DFT results

formula & symmetry & system & theory & remark & ΔE$_{f}$ relative to the most stable S site (Ti-rich limit set by E$_{f}$ = 0 for a native defect) [eV] & ΔE$_{f}$ relative to the most stable S site (Si-rich limit set by E$_{f}$ = 0 for a native defect) [eV] & E$_{f}$ − E$_{f}$,min for S sites at mid-range chemical potentials [eV] \\
\hline
TiSi2 & Fddd & added S atom, having taken the site of one Si, which it pushed off, with a the shortest axis and c the longest & DFT-PBEsol & not checked against measurements; a lower pair with a displaced host atom isn't counted & 3.40 & 1.64 & 2.52 \\